Computed values

Compound	Space group	Method	Result
tetragonal NiCoCrO4 (nickel cobalt chromium oxide)	P4_122, No. 91	r²SCAN+U	nearest neighbours (Co–O) 1.85 Å; nearest neighbours (Cr–O) 1.97 Å; nearest neighbours (Ni–O) 2.04 Å
vacancy-ordered double perovskite cesium hexachlorotechnetate(IV)	-	r²SCAN+rVV10	mean Bader basin volume (Cs) 34.9 Å³; mean Bader basin volume (Tc) 12.3 Å³; mean Bader basin volume (Cl) 29.8 Å³
monoclinic silver hexafluorogermanate	P2_1/c, No. 14	r2SCAN	distance to the next valence band 0.00 eV
monoclinic Sc6Bi5Sb (scandium bismuth antimonide)	C2/m, No. 12	r²SCAN+rVV10	states at the Fermi level per eV per atom of its element (Sc 3d) 0.22; states at the Fermi level per eV per atom of its element (Bi 6s) 0.001; states at the Fermi level per eV per atom of its element (Bi 6p) 0.078; states at the Fermi level per eV per atom of its element (Sb 5s) 0.001; states at the Fermi level per eV per atom of its element (Sb 5p) 0.064
rhombohedral TlHoTe2 (thallium holmium telluride)	R-3m, No. 166	r²SCAN+rVV10	electron density of states mass 2.9 m_e; effective density of conduction states at 300 K 1.3e+20 per cm³; distance to the next conduction band 0.47 eV; hole mass 0.22 m_e; hole density of states mass 0.22 m_e; effective density of valence states at 300 K 2.5e+18 per cm³
tetragonal intermetallic Ni2IrAu	P4/mmm, No. 123	r2SCAN	nearest neighbours (Ni–Ir) 2.56 Å; nearest neighbours (Au–Au) 2.71 Å
TiRh6Al5	Cmmm	r2SCAN	permittivity at 633 nm (ε1) 7.0; permittivity at 633 nm (ε2) 14
trigonal intermetallic La2Au7Al12	P-3, No. 147	r2SCAN	unscreened plasma energy of free electrons 4.02 eV; least unscreened plasma energy over polarisations 3.47 eV; lowest plasmon 14.32 eV; plasmonic quality −ε1/ε2 at 633 nm 0.10; sunlight absorbed by an opaque piece 38 %; daylight through a 10 nm film 18 %